Computed values

the study of adsorption in HSE06+D4 (starting from r²SCAN's structures) run on Ti₂Al₂N(0001) slab in P-3m1, trigonal finished: E_ads(H) from HSE06+D4 = -0.13 eV, E_ads(N) from HSE06+D4 = -2.09 eV, HSE06-D4 adsorption energy of H relative to that of N = 1.95 eV
the study of adsorption in HSE06+D4 (starting from r²SCAN+rVV10's structures) run on Sr4SiTeSe in Cc, (010) surface finished: E_ads(H) from HSE06+D4 = -0.49 eV
the study of adsorption in HSE06+D4 (starting from r²SCAN's structures) run on Ni₃Pb₂S₂(0001) slab in R-3m, rhombohedral finished: E_ads(H) from HSE06+D4 = -0.22 eV, HSE06-D4 adsorption energy of CO = -1.17 eV, E_ads(H) − E_ads(CO) (HSE06+D4) = 0.95 eV
the study of adsorption in HSE06+D4 (starting from r²SCAN's structures) run on Cu₇Ge₂(010) slab in P2₁/m, monoclinic finished: E_ads(H) from HSE06+D4 = -0.48 eV, E_ads(S) from HSE06+D4 = -1.23 eV, HSE06-D4 adsorption energy of H relative to that of S = 0.76 eV
the study of adsorption in HSE06+D4 (starting from r²SCAN's structures) run on TiRuCl6 in Fdd2, (110) surface finished: E_ads(H) from HSE06+D4 = -0.59 eV, HSE06-D4 adsorption energy of CO = -2.46 eV, E_ads(H) − E_ads(CO) (HSE06+D4) = 1.86 eV
the study of adsorption in HSE06+D4 (starting from r²SCAN's structures) run on Zr2AlSi3 in Amm2, (001) surface (remark: on one of two sides that nearly tie) finished: E_ads(H) from HSE06+D4 = 0.03 eV
the study of adsorption in HSE06+D4 (starting from r²SCAN's structures) run on Hf₄Si₃As₅(101) slab in Pm, monoclinic (remark: on one of two sides that nearly tie) finished: E_ads(H) from HSE06+D4 = -0.74 eV, HSE06-D4 adsorption energy of OH = -2.05 eV, E_ads(H) − E_ads(OH) (HSE06+D4) = 1.31 eV
the study of adsorption in HSE06+D4 (starting from r²SCAN's structures) run on SrCa₃Cd₂O₆(131) slab in C2/m, monoclinic (remark: at this coverage) finished: E_ads(H) from HSE06+D4 = 0.19 eV
the study of adsorption in HSE06+D4 (starting from r²SCAN+rVV10's structures) run on RbAuSe3 in C2/c, (010) surface finished: E_ads(H) from HSE06+D4 = 0.69 eV
the study of adsorption in HSE06+D4 (starting from r²SCAN+rVV10's structures) run on YBiS₃(100) slab in Pnma, orthorhombic, slab: large finished: E_ads(H) from HSE06+D4 = 0.10 eV
the study of adsorption in HSE06+D4 (starting from r²SCAN's structures) run on W₂AlSi₃(001) slab in P4mm, tetragonal finished: E_ads(H) from HSE06+D4 = -0.88 eV, E_ads(N) from HSE06+D4 = -2.00 eV, HSE06-D4 adsorption energy of H relative to that of N = 1.12 eV
the study of adsorption in HSE06+D4 (starting from r²SCAN's structures) run on Nd₂ThO₄Te(001) slab in P4/mmm, tetragonal finished: E_ads(H) from HSE06+D4 = 1.18 eV
the study of adsorption in HSE06+D4 (starting from r²SCAN's structures) run on PtIn(11-20) slab in P6₃/mmc, hexagonal finished: E_ads(H) from HSE06+D4 = -0.60 eV, E_ads(S) from HSE06+D4 = -0.81 eV, HSE06-D4 adsorption energy of H relative to that of S = 0.21 eV
the study of adsorption in HSE06+D4 (starting from r²SCAN's structures) run on NiCuAl₃(11-20) slab in P3m1, trigonal finished: E_ads(H) from HSE06+D4 = -0.51 eV
the study of adsorption in HSE06+D4 (starting from r²SCAN's structures) run on Ti₂Mo₄ZnGeC₄(0001) slab in P-6m2, hexagonal finished: E_ads(H) from HSE06+D4 = -1.09 eV
the study of adsorption in HSE06+D4 (starting from r²SCAN's structures) run on NiCuZn2 in Pmmn, (001) surface finished: E_ads(H) from HSE06+D4 = -0.42 eV, HSE06-D4 adsorption energy of CH₃ = 0.81 eV, E_ads(H) − E_ads(CH₃) (HSE06+D4) = -1.23 eV